DFT results

DFT-r2SCAN run on Tl2HgSnSe4 (I-42m) finished: ion-clamped dielectric constant (r²SCAN) = 9.26
DFT (LDA) run on orthorhombic Zr-Ir-Zn compound ZrIrZn (Cmcm, orthorhombic), compare: mixture finished: volume in the local-density approximation = 16.29 Å³/atom, formation energy in the local density approximation = -0.727 eV atom⁻¹
r²SCAN+rVV10 run on tetragonal Ti-Ta-Nb compound TiTa4Nb4 (I4/mmm, tetragonal) finished: maximum local magnetic moment = 0.56 μB, magnetization = 0.00 T, unsigned degree of spin polarisation at EF = 0.00 %, ferromagnetic stabilization energy relative to the lowest competing magnetic order = -10 meV per magnetic atom
DFT-r2SCAN run on tetragonal Mn-Co-Al compound Mn3Co4Al (104) surface (I4/mmm, tetragonal) finished: work function Φ = 4.26 eV
DD-r²SCANH with spin-orbit coupling run on monoclinic GaTe (C2/m, monoclinic) finished: calculated band gap Eg = 1.79 eV; vs measured: band gap 1.8 eV (layered, 0 K)
DFT-r2SCAN run on GaTi3N2 (P63/mmc), dilute Ag solute finished: silver heat of solution = 0.75 eV, silver solution energy E_sol at saturation = 0.75 eV, ΔV per Ag atom = 3.7 Å^3
DFT-r2SCAN run on monoclinic Rh2SnGe (rhodium tin germanide) (P21, monoclinic) finished: heat of formation = -0.45 eV atom⁻¹
DFT-r2SCAN run on trigonal Co-Al compound Co5Al6 (P-3m1, trigonal) finished: crystallographic density Dx = 5.61 g cm⁻³, energy relative to competing phases = 65 meV atom⁻¹, cohesive energy per atom = 4.55 eV atom⁻¹, density of states at the Fermi level = 0.45 per eV per atom
DFT (LDA) run on orthorhombic Lu-Ni-Al compound Lu2Ni2Al (Immm, orthorhombic) finished: heat of formation = -0.60 eV atom⁻¹
DFT-r2SCAN run on monoclinic MgIrO4 (magnesium iridium oxide) (P2/c, monoclinic), (110) slab (remark: on (110), next to O) finished: r2SCAN dissociative adsorption energy of H2 (adjacent fragments) = -2.94 eV
r²SCAN+rVV10 run on Ti3Te2 (I4/mmm), (001) surface finished: work function Φ = 4.21 eV
DFT-r2SCAN run on MgMnTi2O6 (R3), interstitial He (remark: in a cell of 20 atoms) finished: binding energy for single-He insertion = -1.19 eV, lattice volume expansion due to a single helium interstitial = 3.0 Å^3